Calculated properties

r²SCAN run on Pb₂SeS₃ [Pma2] finished: mean atomic volume = 25 Å³/atom
EAM (force field) run on AuCu₄Ni₂ [P-1] finished: bulk modulus B = 103 GPa
r²SCAN run on nickel cobalt sulfide [Fd-3m] finished: mean atomic volume = 14 Å³/atom
AM05 run on NbVRu₃Sn₂ [R3m] finished: electronic density of states near the Fermi level (within about 0.2 eV) = 0.130 states/eV per atom
HSE run on Li₃CoC₄ [Immm] finished: mean atomic volume = 10 Å³/atom
GGA-PBEsol run on Ir₇Ga₃ [C2/m] finished: D_calc = 18.19 g/cm^3, mean nearest-neighbour (NN) spacing = 2.545 Å, lattice parameter a = 12.08 Å, lattice parameter b = 4.490 Å, unit-cell parameter c = 5.330 Å, cell angle beta (conventional cell) = 100.9 degrees
HSE run on Ba₃SrFe₂Se₉ [P3m1] (remark: not the ground state) finished: electronic density of states near the Fermi level (within about 0.4 eV) = 0.280 states/eV per atom, maximum atom-resolved spin moment = 3.583 Bohr magnetons
rSCAN run on In3B2As5 [Imm2] finished: computed smallest valence-to-conduction band gap at the same k-point = 0.174 eV